Calculated properties

formula & space group & case & method & remark & isotropic ¹⁷O hyperfine coupling a [MHz] & axial ¹⁷O hyperfine coupling b (A∥ = a + 2b) [MHz] \\
\hline
o-HfO2 & Pca2_1 & vacancy–Y complex (V_O–Y_Hf), charge +2, spin 1/2, on the O site with 3 Hf at a mean 2.10 Å, about C1 symmetry, nucleus: O with 2 Hf at 2.11 to 2.13 Å, 1 O at 2.30 Å and 1 Y at 2.34 Å, with the most spin & r2SCAN on HSE06 geometries & the electron may be partly the host's own; in a test radical the isotropic part was over 25% off the all-electron value & -80.1 & -82.5 \\